Simulation summary

Compound  System  Method  Remark  Log10 of the reverse rate constant in s⁻¹ (250 °C)  Log10 of the reaction probability per collision (250 °C)
amorphous SiO2 with 4.1 OH per nm²  reaction OH* + phenol → OPh* + H2O, 1.45 nm² cell, gas at 10 Pa  transition-state theory on r2SCAN+rVV10  this method missed its lab check on sticking probabilities; one patch of a glass that a learned potential made; the slab has a lower form  2.9  -8.5